Q: What does EAM (force field) give for AlAgZr2 in #123 (+1% axial strain in the [110] direction)?
A: The V/N is 20.6 A^3/atom.

Task: estimate the HISS result for NiCo2Au3O6 in #12 (remark: not the ground state; doubtful: the cell and its end members may not have kept one structure).
Answer: mixing energy relative to AuCoO2 and AuNiO2 in the R-3m structure -59.87 meV atom⁻¹